* MoV4 (space group No. 2): r2SCAN+SOC density of electronic states g(E) within roughly 0.4 eV on either side of the Fermi level 1.289 states/eV per atom